At the GW (G0W0 from r²SCAN) level, BaAl2(P2O7)2 in P-1 shows a calculated band gap of 9.12 eV.
According to DFT-r2SCAN, La2In2Sn in C2/m has an electrons per atom (filled shells, La 5d) of 2.1, a band centre from the Fermi level (filled shells, La 5d) of -1.79 eV, an electrons per atom (filled shells, La 4f) of 0.1, a band centre from the Fermi level (filled shells, La 4f) of -1.28 eV, an electrons per atom (filled shells, In 5s) of 1.1 and a band centre from the Fermi level (filled shells, In 5s) of -5.59 eV.
At the r²SCAN+U+rVV10 shifted to the HSE06 gap level, triclinic C10H26Co3N4O20P4 in No. 2 shows a refractive index at 589 nm (at 44° from c) of 1.63, a refractive index at 589 nm (at 42° from a) of 1.71 and a refractive index at 589 nm (at 42° from b) of 1.74.
At the DFT-r2SCAN level, Fe3Ni2 in Immm shows a reflectance (450 nm) of 58 %, a reflectance (550 nm) of 58 %, a reflectance (633 nm) of 58 % and a reflectance (650 nm) of 58 %.
At the r²SCAN shifted to the HSE06 gap level, orthorhombic MgBeO2 in No. 33 shows an onset of direct absorption at 1 per μm of 6.60 eV, a calculated onset above band gap of 0.05 eV, an onset of direct absorption at 10 per μm of 7.14 eV, a direct absorption at 589 nm of 0.00 per μm and an efficiency of an ideal solar cell 0.5 μm thick by direct absorption of 0.0 %.
According to DFT-r2SCAN, monoclinic AgZrGe2O7 in No. 5 has a mean Bader basin volume (Ag) of 16.6 Å³, a mean Bader basin volume (Zr) of 10.2 Å³, a mean Bader basin volume (Ge) of 7.6 Å³ and a mean Bader basin volume (O) of 15.0 Å³.
According to r²SCAN+rVV10, Rb3NpV2Se6 in C2/m has a magnetisation of 0.29 T and a spin polarisation at Fermi level of 100 %.
According to DFT-r2SCAN, tetragonal Ta4FeAs in No. 124 has an electrons per atom (filled shells, As 4p) of 3.6 and a band centre from the Fermi level (filled shells, As 4p) of -5.33 eV.
According to DFT-r2SCAN, monoclinic Sc5AsSe5 in No. 12 has a mean Bader basin volume (Sc) of 11.1 Å³, a mean Bader basin volume (As) of 30.0 Å³ and a mean Bader basin volume (Se) of 31.2 Å³.
According to r²SCAN shifted to the HSE06 gap, monoclinic RuOsTe4 in No. 10 has a refractive index at 589 nm (along b) of 4.47, a refractive index at 589 nm (at 19° from c) of 4.70 and a refractive index at 589 nm (at 19° from a) of 5.41.
According to DFT-r2SCAN, monoclinic Hf2Cr3Co in No. 12 has a states at the Fermi level of 0.69 per eV per atom.
At the DFT-r2SCAN level, SrRuVO6 in P3 shows a gap slope with pressure of -3.9 meV/GPa, a calculated gap slope with log volume of 0.37 eV, a calculated least direct gap slope with log volume of 0.41 eV, a log moment slope with log volume of 0.13 and a hydrostatic bulk modulus of 94.2 GPa.
At the DFT-r2SCAN level, W2Rh3Ir3 in Pm shows an interband ε2 (3 eV) of 40 and an interband ε2 (5 eV) of 11.
According to DFT-r2SCAN, the 121Sb Mössbauer spectrum of cubic ScPd2Sb in No. 225 has an isomer shift against InSb (Sb) of 2.09 mm/s and a quadrupole coupling (Sb) of 0.00 mm/s.
According to DFT-r2SCAN, trigonal LaMgPd2Si2 in No. 164 has a field gradient Vzz (Si) of 1.34 ×10²¹ V/m² and a field gradient's asymmetry (Si) of 0.00.
At the DFT-HSE06 level, monoclinic MnZrTiSe4 in No. 8 shows a calculated gap of one spin of 1.04 eV.